Calculations on a free-standing (112) film of 6 cation layers cut from tetragonal (P42/nmc) ZrO2 (indexed on a 3.6 × 3.6 × 5.2 Å cell, bare, held to its symmetry) with r2SCAN+rVV10 (remark: not checked against measurements; keeps its phase only while its symmetry is held) yield a mean bond length in cation layer 1 (counted from the surface, mean of both faces) of 2.081 Å, a mean bond length in cation layer 2 (counted from the surface, mean of both faces) of 2.174 Å and a mean bond length in cation layer 3 (counted from the surface, mean of both faces) of 2.168 Å.
Calculations on a freestanding (110)-oriented monoclinic HfO2 (P21/c) thin film with a thickness of 8 cation layers (2×1 surface cell, no adsorbates) with r2SCAN+rVV10 (remark: not checked against measurements) yield a mean bond length in cation layer 1 (counted from the surface, mean of both faces) of 2.063 Å, a mean bond length in cation layer 2 (counted from the surface, mean of both faces) of 2.122 Å, a mean bond length in cation layer 3 (counted from the surface, mean of both faces) of 2.117 Å and a mean bond length in cation layer 4 (counted from the surface, mean of both faces) of 2.123 Å.